DFT results

We ran PET-MAD-S 1.6 (machine-learned potential) on S in P3₁21 (remark: doubtful: it relaxed to a cell whose proportions differ from the given one's by over 8%) and found that its C44 is 4.04 GPa and its Voigt-Reuss-Hill Poisson ratio ν_VRH is 0.297. Experiment gives S (amorphous, glassy) a Poisson's ratio of 0.379 (273 K). When Fe2Pt3Co3 in P4mm is calculated with EAM (force field), the C44 is 99.14 GPa, the Voigt-Reuss-Hill Poisson ratio ν_VRH is 0.373, the isotropic aggregate VP is 4.269 km s⁻¹, the transverse sound velocity vt of the polycrystalline aggregate is 1.922 km s⁻¹ and the θD from the mean sound velocity is 278.9 K. When Ba1 In2 in P4/nmm is calculated with PET-OMAD-S (machine-learned potential), the C44 is 8.33 GPa, the Voigt-Reuss-Hill Poisson ratio ν_VRH is 0.302, the isotropic aggregate VP is 2.677 km s⁻¹, the transverse sound velocity vt of the polycrystalline aggregate is 1.426 km s⁻¹ and the θD from the mean sound velocity is 147.6 K. When Cl2 Co1 in I4̄2d is calculated with MACE-MPA-0 (machine-learned potential) (remark: not the ground state), the C44 is 5.29 GPa, the Voigt-Reuss-Hill Poisson ratio ν_VRH is 0.238, the isotropic aggregate VP is 2.252 km s⁻¹, the transverse sound velocity vt of the polycrystalline aggregate is 1.321 km s⁻¹ and the θD from the mean sound velocity is 142.4 K. When Cs2LiInI6 in P4/mmm is calculated with MACE-MPA-0 (machine-learned potential) (remark: doubtful: it relaxed to a cell whose proportions differ from the given one's by over 8%), the C44 is 3.44 GPa. When fluorite-type CoSi₂ is calculated with optB88-vdW, the C44 is 76.90 GPa, the Voigt-Reuss-Hill Poisson ratio ν_VRH is 0.338, the isotropic aggregate VP is 7.024 km s⁻¹, the transverse sound velocity vt of the polycrystalline aggregate is 3.473 km s⁻¹ and the θD from the mean sound velocity is 494.4 K. Experiment gives CoSi2 (Fm-3m) a C44 of 84 GPa (single crystal, 298 K, ultrasonic) and a Debye temperature of 510 K. When Bi1 Li2 Nb1 O6 in R3 is calculated with PET-OMAD-S (machine-learned potential), the C44 is 82.43 GPa, the Voigt-Reuss-Hill Poisson ratio ν_VRH is 0.230, the isotropic aggregate VP is 5.696 km s⁻¹, the transverse sound velocity vt of the polycrystalline aggregate is 3.375 km s⁻¹ and the θD from the mean sound velocity is 499.9 K. We ran DFT (PBEsol) on Cd3HgSe3Te in P3m1 and found that its C44 is 12.17 GPa, its Voigt-Reuss-Hill Poisson ratio ν_VRH is 0.370, its isotropic aggregate VP is 3.272 km s⁻¹, its transverse sound velocity vt of the polycrystalline aggregate is 1.488 km s⁻¹ and its θD from the mean sound velocity is 161.0 K. When Au1 Mg1 Na4 in I422 is calculated with MACE-MPA-0 (machine-learned potential), the C44 is 7.13 GPa. We ran SevenNet-l3i5 (machine-learned potential) on Li2SbNbS6 in R-3 and found that its C44 is 21.07 GPa. When Tc in Fm3̄m is calculated with DFT (PBE), the C44 is 173.4 GPa, the Voigt-Reuss-Hill Poisson ratio ν_VRH is 0.298, the isotropic aggregate VP is 6.580 km s⁻¹, the transverse sound velocity vt of the polycrystalline aggregate is 3.529 km s⁻¹ and the θD from the mean sound velocity is 481.5 K. When Tc (hcp, P63/mmc) is measured, the Poisson's ratio is 0.31, the longitudinal speed of sound is 6220 m/s (polycrystal, 298 K) and the transverse speed of sound is 3270 m/s, or 3.27 km/s (polycrystal, 298 K). When Tc (hexagonal, P63/mmc) is measured, the Debye temperature is 422 K. When ordered InP₀.₄As₀.₆ in R3m is calculated with PET-OMAD-S (machine-learned potential), the C44 is 23.06 GPa, the Voigt-Reuss-Hill Poisson ratio ν_VRH is 0.295, the empirically estimated Vickers hardness is 4.082 GPa, the isotropic aggregate VP is 4.199 km s⁻¹, the transverse sound velocity vt of the polycrystalline aggregate is 2.263 km s⁻¹ and the θD from the mean sound velocity is 250.5 K. When As1 Li2 Nb1 O6 in R3 is calculated with MACE-MPA-0 (machine-learned potential), the C44 is 13.46 GPa, the Voigt-Reuss-Hill Poisson ratio ν_VRH is 0.319, the isotropic aggregate VP is 5.206 km s⁻¹, the transverse sound velocity vt of the polycrystalline aggregate is 2.683 km s⁻¹ and the θD from the mean sound velocity is 404.1 K. When Cu in Fm-3m is calculated with DFT (PBE), the C44 is 79.04 GPa. In experiments on it, the C44 is 75.7 GPa (single crystal, 298 K). We ran MACE-MPA-0 (machine-learned potential) on MgBi2SnO6 in R3 and found that its C44 is 37.28 GPa, its Voigt-Reuss-Hill Poisson ratio ν_VRH is 0.302, its isotropic aggregate VP is 4.182 km s⁻¹, its transverse sound velocity vt of the polycrystalline aggregate is 2.226 km s⁻¹ and its θD from the mean sound velocity is 308.8 K. When Mg1 Ni2 O3 in P3̄m1 is calculated with DFT (PBEsol), the C44 is 102.6 GPa, the highest spin moment of any atom is 1.559 Bohr magnetons, the Voigt-Reuss-Hill Poisson ratio ν_VRH is 0.294, the isotropic aggregate VP is 7.465 km s⁻¹, the transverse sound velocity vt of the polycrystalline aggregate is 4.033 km s⁻¹ and the θD from the mean sound velocity is 642.8 K. We ran SevenNet-0 (machine-learned potential) on Al1 In1 O3 in R3̄ and found that its C44 is 66.88 GPa, its Voigt-Reuss-Hill Poisson ratio ν_VRH is 0.311, its isotropic aggregate VP is 6.908 km s⁻¹, its transverse sound velocity vt of the polycrystalline aggregate is 3.616 km s⁻¹ and its θD from the mean sound velocity is 543.5 K. We ran DFT (PBE) on Pb1 Si6 Sn1 in R3m and found that its C44 is 35.77 GPa, its Voigt-Reuss-Hill Poisson ratio ν_VRH is 0.245, its isotropic aggregate VP is 5.288 km s⁻¹, its transverse sound velocity vt of the polycrystalline aggregate is 3.074 km s⁻¹ and its θD from the mean sound velocity is 350.6 K. We ran DFT (PBEsol) on C1 In1 Mn3 in Pm3̄m and found that its C44 is 106.6 GPa, its highest spin moment of any atom is 1.476 Bohr magnetons, its Voigt-Reuss-Hill Poisson ratio ν_VRH is 0.261, its isotropic aggregate VP is 6.651 km s⁻¹, its transverse sound velocity vt of the polycrystalline aggregate is 3.783 km s⁻¹ and its θD from the mean sound velocity is 554.5 K. We ran SevenNet-0 (machine-learned potential) on O6 Pb2 Ta1 Ti1 in P4/mmm and found that its C44 is 53.98 GPa. When ordered Si₀.₅Sn₀.₅ in P6̄m2 is calculated with DFT (PBE), the C44 is 27.69 GPa. When Fe1 Mn1 Ni3 Pt3 in P4mm is calculated with MACE-MPA-0 (machine-learned potential), the C44 is 118.5 GPa. When ScBN2 in P4/mmm is calculated with MACE-MPA-0 (machine-learned potential), the C44 is 107.7 GPa. When ordered ZnS₀.₆₂₅Se₀.₃₇₅ in P3m1 is calculated with PET-MAD-S 1.6 (machine-learned potential), the C44 is 27.50 GPa, the Voigt-Reuss-Hill Poisson ratio ν_VRH is 0.299, the isotropic aggregate VP is 4.934 km s⁻¹, the transverse sound velocity vt of the polycrystalline aggregate is 2.641 km s⁻¹ and the θD from the mean sound velocity is 319.5 K.